[DFT-LDA] Mg2PbO4 [Fd-3m]: bulk modulus B = 146 GPa
[MACE-MPA-0 (machine-learned potential)] Sc2ZnO4 [Fd-3m]: bulk modulus B = 158 GPa
[PET-OMat-S (machine-learned potential)] In3AlGa2N6 [P31m]: bulk modulus B = 139 GPa
[rigid-ion Morse (force field)] MgZnSc3AlO8 [R3m]: bulk modulus B = 174 GPa
[PET-OMAD-S (machine-learned potential)] Sn2Si3Ge5 [Imm2]: bulk modulus B = 63 GPa
[GGA-PBEsol] Ti2Pt2GeSi [R3m]: bulk modulus B = 173 GPa
[GGA-PBEsol] Li4CuAg3S4 [I-42m]: bulk modulus B = 65 GPa
[MACE-MPA-0+D3(BJ) (machine-learned potential)] RbKCu2O4 [Amm2] (remark: doubtful: it relaxed to a cell whose proportions differ from the given one's by over 8%): bulk modulus B = 39 GPa